Computed values

Sc4Ni5Zn in P4/mmm / r2SCAN / real part ε1 of the complex permittivity for 633 nm light -1.4 / imaginary part of the dielectric function at 633 nm 9.6
Ir2CoGa in P4/mmm / r2SCAN / real part ε1 of the complex permittivity for 633 nm light 8.4 / imaginary part of the dielectric function at 633 nm 23
Ag-In-Ga compound Ag₂In₈Ga in C2/m / r2SCAN / real part ε1 of the complex permittivity for 633 nm light -34 / imaginary part of the dielectric function at 633 nm 18
Ag3Au4Ga in I4/mmm / r2SCAN / real part ε1 of the complex permittivity for 633 nm light -15 / imaginary part of the dielectric function at 633 nm 7.0
yttrium magnesium selenide Y₄MgSe₅ in I4/m / r2SCAN / real part ε1 of the complex permittivity for 633 nm light -4.3 / imaginary part of the dielectric function at 633 nm 3.5
copper germanide Cu₅Ge₂ in R3m / r2SCAN / real part ε1 of the complex permittivity for 633 nm light -5.9 / imaginary part of the dielectric function at 633 nm 5.4
strontium platinum germanide Sr₂PtGe₂ in C2/m / r2SCAN / real part ε1 of the complex permittivity for 633 nm light 2.9 / imaginary part of the dielectric function at 633 nm 14
scandium boride ScB₄ in P4/mbm / r2SCAN / real part ε1 of the complex permittivity for 633 nm light 4.7 / imaginary part of the dielectric function at 633 nm 10
Ir-In-Ga compound IrInGa in P6̄2m / r2SCAN / real part ε1 of the complex permittivity for 633 nm light -4.9 / imaginary part of the dielectric function at 633 nm 20
Sr-Au-Zn compound SrAu₆Zn₆ in Immm / r2SCAN / real part ε1 of the complex permittivity for 633 nm light -18 / imaginary part of the dielectric function at 633 nm 15
Pt-Ag-Ga compound PtAg₂Ga₈ in C2/m / r2SCAN / real part ε1 of the complex permittivity for 633 nm light -15 / imaginary part of the dielectric function at 633 nm 37
praseodymium cobalt germanide PrCo₂Ge₂ in I4/mmm / r2SCAN / real part ε1 of the complex permittivity for 633 nm light 3.9 / imaginary part of the dielectric function at 633 nm 14
Ba-Au compound Ba₃Au₂ in R3̄m / r²SCAN+rVV10 / real part ε1 of the complex permittivity for 633 nm light -8.6 / imaginary part of the dielectric function at 633 nm 7.6
Zr₂GeAs₃ in P4̄m2 / r2SCAN / real part ε1 of the complex permittivity for 633 nm light 8.4 / imaginary part of the dielectric function at 633 nm 15
lanthanum niobium rhodium arsenide La₂NbRh₄As₃ in P4̄m2 / r2SCAN / real part ε1 of the complex permittivity for 633 nm light 9.1 / imaginary part of the dielectric function at 633 nm 18
Hf-In-Bi compound HfInBi₂ in R3̄m / r²SCAN+rVV10 / real part ε1 of the complex permittivity for 633 nm light -6.8 / imaginary part of the dielectric function at 633 nm 29
Ba-Pd-Ga compound Ba₃Pd₂Ga₄ in P6̄m2 / r2SCAN / real part ε1 of the complex permittivity for 633 nm light -5.6 / imaginary part of the dielectric function at 633 nm 12
Y₃Rh₉Si₂Bi₃ in P6̄2m / r2SCAN / real part ε1 of the complex permittivity for 633 nm light -0.61 / imaginary part of the dielectric function at 633 nm 21
strontium zirconium nickel arsenide SrZrNi₂As₂ in P6₃/mmc / r2SCAN / real part ε1 of the complex permittivity for 633 nm light 3.5 / imaginary part of the dielectric function at 633 nm 13
Au-In compound Au₄In in Imma / r2SCAN / real part ε1 of the complex permittivity for 633 nm light -16 / imaginary part of the dielectric function at 633 nm 16
CeCoGe in P4/nmm / r2SCAN / real part ε1 of the complex permittivity for 633 nm light -2.2 / imaginary part of the dielectric function at 633 nm 18
Pd6CuZn5 in Cmmm / r2SCAN / real part ε1 of the complex permittivity for 633 nm light -6.0 / imaginary part of the dielectric function at 633 nm 14
Mg-Pd-Ga compound Mg₆PdGa₂ in P6̄2m / r2SCAN / real part ε1 of the complex permittivity for 633 nm light -26 / imaginary part of the dielectric function at 633 nm 25
YPtGa5 in P4/mmm / r2SCAN / real part ε1 of the complex permittivity for 633 nm light -1.3 / imaginary part of the dielectric function at 633 nm 24
Y2Pd2In in Immm / r2SCAN / real part ε1 of the complex permittivity for 633 nm light -5.6 / imaginary part of the dielectric function at 633 nm 13
La₂GeN in Cmcm / r2SCAN / real part ε1 of the complex permittivity for 633 nm light 6.0 / imaginary part of the dielectric function at 633 nm 11
calcium palladium zinc silicide Ca₂PdZn₄Si₃ in P4̄m2 / r2SCAN / real part ε1 of the complex permittivity for 633 nm light 9.4 / imaginary part of the dielectric function at 633 nm 17
TmP in Fm-3m / r2SCAN / real part ε1 of the complex permittivity for 633 nm light 7.8 / imaginary part of the dielectric function at 633 nm 11
BaPd4P2 in Cmmm / r2SCAN / real part ε1 of the complex permittivity for 633 nm light 0.11 / imaginary part of the dielectric function at 633 nm 12
yttrium scandium gallium oxide YSc₂GaO in P4/mmm / r2SCAN / real part ε1 of the complex permittivity for 633 nm light -2.0 / imaginary part of the dielectric function at 633 nm 26
Y-Rh-Ga-Al compound YRh₄Ga₂Al in R3̄m / r2SCAN / real part ε1 of the complex permittivity for 633 nm light 2.4 / imaginary part of the dielectric function at 633 nm 21
NiCuZn2 in P4/mmm / r2SCAN / real part ε1 of the complex permittivity for 633 nm light 0.15 / imaginary part of the dielectric function at 633 nm 13